Formula; Symmetry; System; Functional; Remark; Result
NiPd2Te2; #72; V in dilute solid solution; r²SCAN; it replaces Pd; "solution energy referenced to the solute chemical potential at saturation 0.34 eV; volume change 0.9 Å³ per solute atom; impurity moment μ_imp 1.9 μB"
SrPd2Si2; #139; V_{Pd} (q = 0), under palladium-rich conditions; r²SCAN; -; "energy of formation with atoms fixed at their unrelaxed positions 2.21 eV; net moment change 0.0 μB"
C6H8CdI2N4; C2/c; (001) surface, ending in H over CH; r2SCAN+rVV10; -; scalar surface stress ½ Tr f (positive if tensile) 0.0 N/m
ZrSb2; Pnnm; (100) surface, ending in Sb over Zr; r²SCAN; -; scalar surface stress ½ Tr f (positive if tensile) 0.7 N/m
MgCdSn2As4; #82; O_{As}; r2SCAN+rVV10 with HSE06 band edges; -; "(+1/−1) transition level above the valence band 0.61 eV; (+1/−1) transition level below the conduction band 0.23 eV"
Ba4B2ON4 (001); #64; terminated by Ba over 2 N; r²SCAN; -; specific surface energy 0.73 J m⁻²
NiAs-type FeSb; P63/mmc; -; r²SCAN; -; average volume per atom 18.5 A^3/atom
chalcopyrite ZnGeAs2; I-42d; Al on Ge's site, in the growth that favours it most; r2SCAN with HSE06 band edges; -; "E_f(q = 0, EF = E_VBM) 0.40 eV; E_f(q = -1, EF = E_VBM) 0.41 eV"
BaMn2F6 (10-10); #162; terminated by 2 F over Mn, from the bulk band edges; HSE06; -; E_vac − E_VBM 6.32 eV
YBiO4 (001); #13; terminated by a half layer of O over a half layer of O, O and YBi; r²SCAN; -; Δz of surface O (positive away from the slab center) -0.40 Å
K3Na2SnP3; #64; Ni_{Sn}; r2SCAN+rVV10 with HSE06 band edges; -; "number of unpaired spins in charge state +1 1; number of unpaired spins in charge state -1 3"
rock-salt CaS; Fm-3m; self-trapped hole; r²SCAN; no self-trapped carrier was found; energy gain of the trapped state over the delocalized state 0.00 eV